Computed values

formula  space group  system  functional  remark  VBM depth below vacuum [eV]
ZnHgO₂ (11-20)  R-3m, No. 166  thickness t = 9.6 Å  r2SCAN+D4  -  5.62
NaSO₄ (001)  P-1, No. 2  thickness t = 17.3 Å  r2SCAN+D3(BJ)  -  7.72
SrLaAsS  R3m  (11-20) surface, 8.6 Å film  r²SCAN  -  3.77
ZrHfSSe₃  Cm, No. 8  atomically thin sheet, 1 layer thick  LDA  -  5.91
Fr3FeF6  Fm-3m  (110) surface, 13.5 Å film  sX-LDA  -  8.56
UO₂F₂  R-3m, No. 166  atomically thin sheet, number of layers: 3  HISS  -  11.22
MnTlCs₂Cl₆  -  (110)-oriented film, ca. 8 Å thick, in the ordered crystal's own setting, outermost Cl sites occupied by Br  HSE  -  6.22
GaIn₂PSb₂ (100)  I-4m2, No. 119  thickness t = 8.7 Å  HSE  -  4.93
Mg₆SSe₅ (010)  C2/m, No. 12  thickness t = 5.7 Å  HSE  -  5.08
InBaLiCl₆ (11-20)  P312, No. 149  thickness t = 6.6 Å  r2SCAN+SOC  -  7.67
WSrO₄ (110)  Cmc2₁, No. 36  thickness t = 11.2 Å  mBEEF  doubtful: the cells may differ in a second way, such as a distortion that only some of them made, so their differences needn't come from the stated change  6.48
PdCs₂H₄ (100)  P4₂/mnm, No. 136  thickness t = 12.2 Å  HSE  -  4.85
AgH₃NBr (010)  P2₁/m, No. 11  thickness t = 5.9 Å  HSE  -  5.97
Co₂CdF₆ (10-10)  P-31m, No. 162  thickness t = 13.4 Å  GGA-PBEsol  -  5.13
BiSe2  C2/m  sheet, 1 layer  HSEsol+SOC  -  5.81
ZnHfN2  P3m1  (11-20) surface, 6.5 Å film  vdW-DF2  -  4.48
GeSi₂ (100)  I4₁/amd, No. 141  d_slab = 7.8 Å, hydrogen termination  r²SCAN  -  4.76
Pt₄S₂Se₃Te₃  -  atomically thin sheet  vdW-DF-cx  doubtful  4.35
Ga₆Te₄SeS  -  neutral Te vacancy (site 4 of 4) in a sheet, supercell size: 60 atoms  LDA  doubtful  5.48
WLiRbO₄ (100)  I-4, No. 82  thickness t = 8.6 Å  r2SCAN+D3(BJ)  -  7.35
ZnCaAsH (11-20)  R-3m, No. 166  thickness t = 4.1 Å  r²SCAN  -  4.68
MoMgF₆  C2/m, No. 12  atomically thin sheet, number of layers: 2  rVV10  -  6.42
BiCuCa (010)  Pnma, No. 62  thickness t = 9.2 Å  HSE  -  3.53
ZrPbF₆ (110)  Cmme, No. 67  thickness t = 6.2 Å  r²SCAN  -  8.47